First-principles data

crystal & space group & case & theory & remark & result \\
\hline
Y3Zn2CdIn6 & C2/m & +2% uniaxial strain along [010] & HSE06 & - & near-Fermi-level density of states (DOS, window half-width ≈ 0.4 eV) 0.307 states/eV per atom; E_strain 2.730 meV atom⁻¹; uniaxial normal stress (compression negative) 1.928 GPa \\
tetragonal Mg2Mn2SeTe3 & P-4m2 & using the Mg2Zn2SeTe3 cell parameters & PBEsol+DMFT & - & largest lasting magnetic moment of any d shell in the paramagnetic regime 4.809 μ_B; maximum instantaneous local moment of a d shell 4.829 μ_B \\
cubic Ba2TlTaO6 & Fm-3m & - & PET-OMat-S (machine-learned potential) & without LO-TO splitting & highest optical phonon frequency at Γ 767 cm^-1 \\
trigonal Hg2Be4S3Se3 & P3m1 & - & HISS+SOC & - & calculated smallest valence-to-conduction band gap at the same k-point 2.516 eV \\